Within PBEsol ΔSCF on r2SCAN+rVV10 geometries, a surface Ga atom (bonded to 5 O; 1.8 Å below the surface's top heavy atom) of amorphous InGaZnO4 with a surface OH density of 6.9 nm⁻² (remark: its lab check passed, but had no case like this; one small patch, and a learned potential made the glass; the surface is metastable, as it has a lower form; its calibration, in a metal, may not carry over) is found to have a Ga 2p3/2 BE (vs. E_vac, one-point calibration to experiment) of 1122.04 eV.